Calculated properties

CsRbOsO$_2$F$_4$ [Cm] ((001) biaxial strain, ε$_∥$ = +3%, ε$_⊥$ = 0) was studied in r²SCAN, where its energy relative to the unstrained cell equals 6.208 meV/atom and its mean in-plane stress, positive in tension equals 1.732 GPa.